Zn$_{2}$NiSi (P6$_{3}$/mmc) by HISS → density of states within about 0.2 eV of the Fermi level 0.205 states/eV per atom
Mo$_{2}$SeTe$_{3}$ (Pm), +3% uniaxial strain along [100], other dimensions held by HSE06+D3(BJ) → density of states within about 0.2 eV of the Fermi level 0.217 states/eV per atom, energy relative to the unstrained cell 12.16 meV/atom, uniaxial stress, positive in tension 5.559 GPa
VNbMo6 (P4/mmm) by rev-vdW-DF2 → density of states within about 0.2 eV of the Fermi level 0.517 states/eV per atom
Nb$_{2}$VAlN$_{2}$ (Imm2) by DFT (r2SCAN) (remark: doubtful: the average over energy may be far from the value at the Fermi level itself, and can even change the other way) → density of states within about 0.2 eV of the Fermi level 0.576 states/eV per atom
MgSc$_{2}$Rh (P4mm), at 6 GPa by LDA (VWN) → density of states within about 0.2 eV of the Fermi level 1.385 states/eV per atom, mean Fermi velocity 1.649 10⁵ m/s, largest spin moment on one atom 0.000 μB
WPd$_{2}$In (P4/mmm) by DFT (PBEsol) → density of states within about 0.2 eV of the Fermi level 0.618 states/eV per atom, shear modulus (Hill average) 70.30 GPa, Young's modulus (Hill average) 187.7 GPa, elastic constant C11 314.1 GPa, elastic constant C12 111.3 GPa, elastic constant C13 151.4 GPa
Sr$_{2}$Au$_{2}$ZnSi$_{5}$ (Amm2), +1% uniaxial strain along [100], other dimensions held by hybrid DFT (HSE06) → density of states within about 0.2 eV of the Fermi level 0.319 states/eV per atom
WPtCu (P4/nmm), +2% biaxial strain in the (110) plane, other dimensions held by DFT (r2SCAN) → density of states within about 0.2 eV of the Fermi level 0.451 states/eV per atom, energy relative to the unstrained cell 16.67 meV/atom, mean in-plane stress, positive in tension 8.812 GPa